{"formula": "Y8GeAs4S3", "sg": "R-3m", "case": "neutral S vacancy, 32-atom cell", "xc": "r²SCAN", "density of states within about 0.4 eV of the Fermi level [states/eV per atom]": 0.262}
{"formula": "magnesium zinc selenide (MgZn₂Se₃)", "sg": "I4̄m2", "xc": "HSE03", "calculated smallest direct gap [eV]": 2.500, "hole mass (harmonic mean over directions) [m_e]": 0.363}
{"formula": "nickel platinum silicide (Ni₅Pt₃Si₄)", "sg": "I4̄2m", "xc": "mBEEF", "volume [Å³/atom]": 13}
{"formula": "Sr3Ni3Ga4", "sg": "R3m", "case": "(11-20) surface, 10.3 Å film", "xc": "HSE06", "density of states within about 0.2 eV of the Fermi level [states/eV per atom]": 0.470}
{"formula": "gold tin antimonide (AuSnSb)", "sg": "P2₁3", "case": "Ge replacing Sb, 1/8 substitution", "xc": "PET-OMat-S (machine-learned potential)", "substitution energy [eV]": 0.4}
{"formula": "zirconium platinum nitride (Zr₃PtN)", "sg": "Cmcm", "xc": "HSE06", "calculated band gap [eV]": 0.0}
{"formula": "CsRbAg₂ZrTe₄", "sg": "P2", "case": "neutral vacancy on the Ag sublattice (site 2 of 2), 36-atom simulation cell", "xc": "r²SCAN", "mean outward shift of the defect site's first shell of neighbours [Å]": 0.000, "largest shift of a host atom [Å]": 0.074}
{"formula": "Ti₂GaC MAX phase", "sg": "P6₃/mmc", "case": "Sb replacing Ga, 1/8 substitution", "xc": "SevenNet-l3i5 (machine-learned potential)", "substitution energy [eV]": -0.3}